Simulation summary

Within r2SCAN, Nb as a dilute alloying solute in tetragonal Mo5Si3 in I4/mcm (remark: it replaces Mo) is found to have a ΔH_sol at saturation of 0.00 eV and a solute relaxation volume of 2.6 Å³ per solute atom.

Pd as a dilute alloying solute in zinc-blende HgTe was studied in r2SCAN+rVV10 (remark: it replaces Hg), where its ΔH_sol at saturation equals 1.20 eV and its solute relaxation volume equals -21.1 Å³ per solute atom.

Al as a dilute alloying solute in B2Nb3 in P4/mbm was studied in r2SCAN (remark: it replaces Nb), where its ΔH_sol at saturation equals 0.93 eV and its solute relaxation volume equals -3.1 Å³ per solute atom.

Within r2SCAN, Mg as a dilute alloying solute in β1-Ni3Si (remark: it replaces Si) is found to have a ΔH_sol at saturation of 0.47 eV and a solute relaxation volume of 4.5 Å³ per solute atom.

Within r2SCAN, Ir as a dilute alloying solute in cubic CZr (remark: it replaces Zr) is found to have a ΔH_sol at saturation of 3.05 eV and a solute relaxation volume of -6.6 Å³ per solute atom.

Within r2SCAN+rVV10, Cu as a dilute alloying solute in Bi3Ni in Pnma (remark: it replaces Bi) is found to have a ΔH_sol at saturation of 0.61 eV and a solute relaxation volume of -6.2 Å³ per solute atom.

Within r2SCAN, In as a dilute alloying solute in D019 Co3W in P6_3/mmc (remark: it replaces W) is found to have a ΔH_sol at saturation of 1.42 eV and a solute relaxation volume of 5.3 Å³ per solute atom.

Mn as a dilute alloying solute in NiScSn in P-62m was studied in r2SCAN (remark: it replaces Sc), where its ΔH_sol at saturation equals 0.47 eV, its solute relaxation volume equals -4.0 Å³ per solute atom and its μ_solute equals 4.1 μ_B.

Fe as a dilute alloying solute in δ-AuSn was studied in r2SCAN (remark: it replaces Au), where its ΔH_sol at saturation equals 0.57 eV, its solute relaxation volume equals -9.3 Å³ per solute atom and its μ_solute equals 2.8 μ_B.

Dilute O_B in B12Y in Fm-3m was studied in r2SCAN, where its ΔH_sol at saturation equals 5.78 eV, its solute relaxation volume equals 1.0 Å³ per solute atom and its vacancy–solute binding energy at the most strongly binding neighbor site equals 2.46 eV.

Dilute Zr_Y in Pu2C3-type C3Y2 was studied in r2SCAN, where its ΔH_sol at saturation equals 1.06 eV and its solute relaxation volume equals -5.8 Å³ per solute atom.

Cu as a dilute alloying solute in BN3Zr4 in Pm-3m was studied in r2SCAN (remark: it replaces B), where its ΔH_sol at saturation equals 1.67 eV and its solute relaxation volume equals 6.9 Å³ per solute atom.